Simulation summary

HfIrGe (space group P-6m2, hexagonal)
functional: DFT-PBEsol
atomic volume: 16.2 Å3/atom